Simulation summary

| compound | system | method | remark | result |
|---|---|---|---|---|
| α-cristobalite SiO2(101) with 4.9 single silanols per nm² | gain peak (mostly the antisymmetric deformation of CH3 bonded to C) in the infrared difference spectrum (after less before, reacting groups only, field normal to the surface, 20 cm-1 line width) of the step O-HfCl3* + iPrOH → O-HfCl2(OiPr)* + HCl (earlier: HfCl4 binds at O-H and loses Cl as HCl), 1.6 nm² cell | r2SCAN+rVV10 | not checked against measurements; the product may have lower forms | ΔIIR gained per cell (equal-height single line) 5.8 km/mol |
| amorphous In-Zn mixed oxide with a molar In-to-Zn ratio of 1:3 | Zn atom (bonded to 5 O; to 4 O without the defect; 3.35 Å from the defect) at interstitial H (charge +1; as a hydroxyl; nearest metals Zn at 2.4 Å, Zn at 2.5 Å, Zn at 2.7 Å, In at 2.8 Å and Zn at 3.0 Å) | r2SCAN meta-GGA | not checked against measurements; a learned potential made the glass; without the cell's charged background, about 0.2 eV higher per unit of positive charge; with the core hole its sign may differ | initial-state contribution to the Zn 1s binding energy shift from the average over Zn atoms in the defect-free film -0.17 eV; initial-state Zn 1s core-level binding energy shift relative to the same atom in the defect-free structure 0.03 eV |
| single Re adatom on the Au(100) surface | - | r2SCAN+rVV10 | - | minimum adatom–Au distance at the TS of the lowest-barrier hop 2.57 Å; vertical distance above the clean surface's outermost atom at the saddle of the minimum-barrier hop 1.98 Å; Bader charge at the transition state for the most favourable hop 0.51 e; Hirshfeld spin moment (absolute value) of the diffusing adatom at the top of the lowest hopping barrier 4.47 Bohr magnetons |
| Ir(Me-amd)(CO)2 adsorbed on Ir(111) precovered with 11.2 Al per nm² | 1.61 nm² cell, Me-amd: N,N'-dimethylacetamidinate | rev-vdW-DF2 | the surface itself rearranges; an adsorbed state may be short-lived; the search may have missed a lower arrangement of the layer | total net Bader charge summed over the adsorbate atoms -3.86 e; adsorption-induced work function change -0.28 eV; highest-frequency harmonic mode of the adsorbate 3068 cm⁻¹ |
| the aqueous cleavage of the Si-N bond of Si(OH)3-NHSi(NH2)3 (a cluster model of silicon nitride) by water | 3 further explicit waters, in pure water, associative path | ωB97M-V/SMD//B3LYP-D4 | this method missed its lab check | electronic energy of the post-reactive complex measured from the reactants at infinite separation -74.9 kJ mol⁻¹ |
| diamond (carbon) | interstitial B atom, total spin moment of 0 μB in the -1 charge state and 1 μB in the -2 charge state, with a metastable structure in the -1 charge state | HSE06 hybrid DFT | the same atoms are lower as another defect; such values missed their lab check | spectral width of the emission at T = 0 K (h⁺ capture, initial q = -2) 0.29 eV |
| bare tetragonal SrTiO3(001), TiO2-ended | ordered monolayer of the amine C12H27N (R-NH2 → RNH2*, R = dodecyl), molecules packed at 4.95 per nm², 3 to a cell | r2SCAN+rVV10 on rev-vdW-DF2 geometries | this kind of calculation missed its lab check; such changes were mostly too negative | ΔWF upon coating (vacuum-level offset, band bending not included) -2.89 eV |
| amorphous In-Ga mixed oxide with a molar In-to-Ga ratio of 1:5 | O atom (bonded to 2 In and 1 Ga; 3.69 Å from the defect) at interstitial H (charge -1; as a hydroxyl; nearest metals In at 2.5 Å, Ga at 2.6 Å, Ga at 2.6 Å, In at 3.0 Å and Ga at 3.2 Å) | r2SCAN meta-GGA | such values missed their lab check; a learned potential made the glass; metals trap two of the electrons, and in HSE06 such forms are almost never as stable as charge +1 | ¹⁷O QCC (C_Q) 4.59 MHz; asymmetry parameter of the nuclear quadrupole interaction 0.42 |
| wurtzite Zn0.67Mg0.33O doped with Sc (12.5% of cation sites), charge-compensated by cation vacancies (6.25% of cation sites) | fully relaxed Zn23Mg16Sc6O48 supercell, one special quasi-random structure | r2SCAN+rVV10 | not checked against measurements | piezoelectrically stiffened longitudinal sound velocity along the c axis 5.59 km s⁻¹ |
| V_O + 2H defect close to the Al2O3/GaN(0001) interface | 2.7 Å deep in a-Al2O3 on Ga-face GaN (0001), interface 1 | r2SCAN meta-GGA | one site in one model; the passivant doesn't stay bonded at the defect; includes a wider rearrangement of the stack; the same calculation in HSE06 missed its lab check | thermodynamic charge-state transition energy (+4/+2) from the valence band top of GaN 0.72 eV |
| amorphous InGaZnO_x (In/Ga/Zn molar ratio 1/3/2) | O atom (neighbours Ga at 1.84 Å (which has 4 O), Zn at 1.98 Å (4 O), Ga at 2.01 Å (5 O), Zn at 2.16 Å (5 O)), undefected host, quenched structure no. 6, broadening width 1 eV, energies corrected to reproduce the experimental peak in ZnO | r2SCAN with half a core hole | such values missed their lab check; a learned potential made the glass | O K-edge absorption threshold (taken at a cross-section of 0.25 Mb) 532.93 eV; spectral centroid Ec of the oxygen K-edge absorption in the range 528 to 548 eV 539.14 eV; location of the 1st of 3 maxima in the O K-edge absorption cross-section 535.7 eV; energy of the 2nd of 3 peaks in the O K-edge XANES 541.4 eV; photon energy at the 3rd of 3 O K-edge absorption maxima 545.6 eV |
| single Ta atom adsorbed on Mo(110) at a biaxial strain of −1.5% | - | transition-state theory on r2SCAN+rVV10 | not checked against measurements | hop frequency per pathway in the easiest direction at 25 °C 2000 s⁻¹; hop frequency per pathway in the easiest direction at 100 °C 120000 s⁻¹; hop frequency per pathway in the easiest direction at 250 °C 1.3e+07 s⁻¹; hop frequency per pathway in the easiest direction at 400 °C 1.7e+08 s⁻¹ |
| amorphous Ga-Zn mixed oxide with a molar Ga-to-Zn ratio of 1:2 | O atom (neighbours Ga at 1.80 Å (which has 4 O), Ga at 1.84 Å (5 O), Zn at 2.01 Å (4 O)), undefected host, quenched structure no. 4, broadening width 1 eV, energies corrected to reproduce the experimental peak in ZnO | LAK with a full core hole on r2SCAN geometries | not checked against measurements; a learned potential made the glass | O K-edge absorption intensity at the top of peak 1 of 4 (as a cross section) 1.08 Mb; O K-edge XAS peak cross-section (peak 2 of 4) 0.83 Mb; O K-edge NEXAFS cross section at the 3rd of 4 maxima 0.51 Mb; O K-edge XAS peak cross-section (peak 4 of 4) 0.52 Mb |
| amorphous InGaZnO_x (In/Ga/Zn molar ratio 4/1/1) | In atom (bonded to 4 O; 1.74 Å from the defect) at an O vacancy with one H 3.7 Å away (charge -1; as H on metal; the missing O was bonded to 4 In; the metals nearest to the vacant site are Ga at 1.7 Å, In at 1.7 Å, In at 1.8 Å, In at 3.2 Å and Zn at 3.6 Å) | HSE06 on r2SCAN geometries | such values missed their lab check, which had only other elements; a learned potential made the glass; it may ionize in a larger cell; metals trap two of the electrons, and in HSE06 such forms are almost never as stable as charge +1 | C_Q (e²qQ/h) of ¹¹⁵In -148 MHz |
| surface step BH3* + Cl* → BH2* + HCl* on the (110) face of tungsten | - | optB88-vdW//rev-vdW-DF2 | the same calculation in rev-vdW-DF2 missed its lab check | activation barrier from reactants adsorbed at infinite separation 2.31 eV |
| substitutional Zn impurity at a lattice site 5.4 Å beneath the (100) surface of Cu | - | rev-vdW-DF2 | this method missed its lab check on pure metals | substitution energy E_sub (Zn on the Cu site, elemental solid reference states) -0.24 eV |